When Ge on Si's site near the interface of SiO2 on Si0.5Ge0.5(001) strained to Si (d = 1.2 Å from interface 1 into a-SiO$_2$, local coordination 4 × O) is calculated with TASK (remark: one site in one model; shallow levels aren't counted), the charge state with the lowest formation energy at every Fermi level in the Si$_{0.5}$Ge$_{0.5}$ gap is 0.00 e.